Crystal & Space group & System & Functional & Remark & Result \\
\hline
CdAt$_{2}$ & R-3m, No. 166 & - & DFT (LDA) & - & hole effective mass (harmonic mean over directions) 0.705 m₀; G$_{Hill}$ 9.22 GPa; Hill-averaged Young's modulus 23.94 GPa; C$_{11}$ 44.91 GPa; C$_{12}$ 17.00 GPa \\
Rh$_{4}$As$_{4}$Te$_{3}$Se & R3, No. 146 & - & DFT-r2SCAN & - & hole effective mass (harmonic mean over directions) 0.299 m₀; G$_{Hill}$ 84.59 GPa; Hill-averaged Young's modulus 208.9 GPa; enthalpy of mixing ΔH$_{mix}$ from the P213 end members RhAsTe and RhAsSe 17.49 meV/atom; isotropic Poisson ratio (VRH) 0.234; longitudinal wave velocity of the polycrystalline aggregate 5.398 km/s \\
LaYTa$_{2}$O$_{8}$ & C2, No. 5 & - & DFT-HSE06 & - & hole effective mass (harmonic mean over directions) 1.876 m₀; enthalpy of mixing ΔH$_{mix}$ from the C2/c end members YTaO$_{4}$ and LaTaO$_{4}$ 13.49 meV/atom \\
Sn2S3Se & Cm & sheet, 1 layer & PBEsol+D3 & - & hole effective mass (harmonic mean over directions) 0.445 m₀ \\
Sn$_{3}$SiGe$_{2}$N$_{8}$ & Cm, No. 8 & - & DFT-HSE06 & - & hole effective mass (harmonic mean over directions) 0.753 m₀; G$_{Hill}$ 135.8 GPa; Hill-averaged Young's modulus 339.3 GPa; enthalpy of mixing ΔH$_{mix}$ from the Imm2 end members Sn$_{3}$Ge$_{3}$N$_{8}$ and Sn$_{3}$Si$_{3}$N$_{8}$ -9.213 meV/atom; isotropic Poisson ratio (VRH) 0.250; theoretical Vickers hardness (H$_{v}$, empirical model) 20.50 GPa \\
CaBi$_{2}$O$_{4}$ & R-3m, No. 166 & freestanding sheet, 1 layer thick & mBEEF & - & hole effective mass (harmonic mean over directions) 1.094 m₀ \\
YBiC$_{3}$N$_{6}$ & R3c, No. 161 & - & DFT-PBEsol & - & hole effective mass (harmonic mean over directions) 1.860 m₀; enthalpy of mixing ΔH$_{mix}$ from the R-3c end members Y$_{2}$C$_{3}$N$_{6}$ and Bi$_{2}$C$_{3}$N$_{6}$ -2.744 meV/atom \\
Zn$_{3}$CdSe$_{8}$ & R-3, No. 148 & - & DFT (LDA) & - & hole effective mass (harmonic mean over directions) 0.333 m₀; enthalpy of mixing ΔH$_{mix}$ from the Pa-3 end members CdSe$_{2}$ and ZnSe$_{2}$ 2.894 meV/atom \\
CdHgZn3Se5 & Imm2 & - & DFT (LDA) & - & hole effective mass (harmonic mean over directions) 0.089 m₀ \\
PtTeSe$_{4}$ & P-1, No. 2 & freestanding sheet, 3L & optB88-vdW & doubtful: the gap is so narrow that the bands may be inverted & hole effective mass (harmonic mean over directions) 0.464 m₀ \\
ScTl$_{5}$S$_{4}$ & C2/m, No. 12 & - & rVV10 & doubtful: the gap is so narrow that the bands may be inverted & hole effective mass (harmonic mean over directions) 0.445 m₀ \\
La$_{4}$SeS$_{3}$O$_{4}$ & Cm, No. 8 & - & vdW-DF2 & doubtful & hole effective mass (harmonic mean over directions) 0.683 m₀ \\
BeCd$_{3}$Te$_{2}$Se$_{2}$ & Cmm2, No. 35 & - & DFT (LDA) & - & hole effective mass (harmonic mean over directions) 0.512 m₀; enthalpy of mixing ΔH$_{mix}$ from the P-43m end members BeCd$_{3}$Se$_{4}$ and BeCd$_{3}$Te$_{4}$ 16.59 meV/atom \\
Bi$_{2}$Se$_{2}$Te & R3m, No. 160 & freestanding sheet, 1 layer thick & DFT (LDA) & - & hole effective mass (harmonic mean over directions) 0.655 m₀ \\
Hg$_{2}$SiS$_{4}$ & I-42m, No. 121 & - & r²SCAN-L & - & hole effective mass (harmonic mean over directions) 0.733 m₀ \\
Ba$_{2}$SrCaS$_{4}$ & P2/m, No. 10 & - & DFT-HSE06 & - & hole effective mass (harmonic mean over directions) 0.551 m₀ \\
ZrSn4S10 & C2/m & sheet, 2 layers & EV93 & - & hole effective mass (harmonic mean over directions) 0.445 m₀ \\
In$_{4}$TeS$_{3}$ & Fmm2, No. 42 & - & DFT-r2SCAN & doubtful: the gap is so narrow that the bands may be inverted & hole effective mass (harmonic mean over directions) 0.434 m₀ \\
Li$_{2}$PbGeSe$_{4}$ & I-42m, No. 121 & - & revTPSS & - & hole effective mass (harmonic mean over directions) 0.555 m₀ \\
Fr$_{2}$MgS$_{2}$ & Ibam, No. 72 & - & DFT-r2SCAN & - & hole effective mass (harmonic mean over directions) 1.553 m₀ \\
AgBiSF2 & Cmcm & - & r²SCAN+SOC & - & hole effective mass (harmonic mean over directions) 1.580 m₀ \\
NbGaF$_{6}$ & Fm-3m, No. 225 & - & v2-sregTM & - & hole effective mass (harmonic mean over directions) 0.970 m₀ \\
SnPb$_{5}$S$_{3}$TeSe$_{2}$ & Cm, No. 8 & - & DFT-r2SCAN & doubtful & hole effective mass (harmonic mean over directions) 0.174 m₀ \\
Be$_{2}$Ge$_{2}$PAs$_{3}$ & C2, No. 5 & - & DFT-PBEsol & - & hole effective mass (harmonic mean over directions) 0.213 m₀; G$_{Hill}$ 56.08 GPa; Hill-averaged Young's modulus 136.0 GPa; isotropic Poisson ratio (VRH) 0.212; longitudinal wave velocity of the polycrystalline aggregate 5.793 km/s; transverse acoustic velocity v$_{T}$ in polycrystalline form 3.501 km/s \\
RbCaCO3F & P-6m2 & - & GAM & doubtful & hole effective mass (harmonic mean over directions) 1.690 m₀ \\
Fr$_{2}$ScInCl$_{6}$ & Fm-3m, No. 225 & - & MS0 & - & hole effective mass (harmonic mean over directions) 0.725 m₀ \\
Sc2GaAlAs4 & Amm2 & - & DFT-r2SCAN & - & hole effective mass (harmonic mean over directions) 0.824 m₀; frequency of the highest optical mode at Γ in the computed cell 331.9 cm-1 \\
CsKSr2STe2 & Cm & - & DFT-r2SCAN & - & hole effective mass (harmonic mean over directions) 0.528 m₀; G$_{Hill}$ 6.89 GPa; Hill-averaged Young's modulus 18.38 GPa; isotropic Poisson ratio (VRH) 0.334; longitudinal wave velocity of the polycrystalline aggregate 2.726 km/s; transverse acoustic velocity v$_{T}$ in polycrystalline form 1.362 km/s \\
ZrP2O6F2 & P-3m1 & - & rev-vdW-DF2 & doubtful & hole effective mass (harmonic mean over directions) 2.245 m₀ \\
CsIF & I4/mmm & - & r²SCAN+SOC & - & hole effective mass (harmonic mean over directions) 1.698 m₀ \\
SnGeS2Se2 & P1 & - & rev-vdW-DF2 & doubtful & hole effective mass (harmonic mean over directions) 0.566 m₀ \\
GeSb2SeTe3 & Pm & - & TPSS & doubtful: the gap is so narrow that the bands may be inverted & hole effective mass (harmonic mean over directions) 0.152 m₀ \\